Computed values

r2SCAN run on BP3N6 (P21) finished: bulk modulus B0 = 201 GPa
mBJ run on Cs2AuBi (Cmcm, #63) finished: calculated Tran–Blaha modified Becke–Johnson (TB-mBJ) electronic band gap = 1.55 eV
r2SCAN run on CaBiSc3Te4 (P2/m, #10) finished: calculated density = 5.36 g/cc, energy above the lowest-energy combination of other phases = 13 meV/atom, cohesive energy per atom = 4.24 eV per atom, density of states at the Fermi level = 0.05 per eV per atom
r²SCAN+D4 run on SiHBr3 (P6_3, #173) finished: magnetic moment = 0.00 μB/atom
r²SCAN+U run on Ba2Fe4Cr2O11 (R32, #155) finished: calculated density = 4.81 g/cc, energy above the lowest-energy combination of other phases = 25 meV/atom
PBE run on CeGdAl2O6 (Pmc2_1, #26) finished: elastic shear modulus = 103.5 GPa, elastic modulus (E) = 260 GPa
r2SCAN run on Ba2MnCd2As2O2 (I4/mmm) finished: magnetic moment = 0.00 μB/atom
r²SCAN+rVV10 run on RbAuCl2 (P4/mmm, #123) finished: calculated minimum direct band gap = 3.65 eV